OFR2 gives LaYGaZn in F-43m (on the lattice of LaYGaAl) a density of states within about 0.2 eV of the Fermi level of 0.820 states/eV per atom and a mean Fermi velocity of 2.983 10⁵ m/s.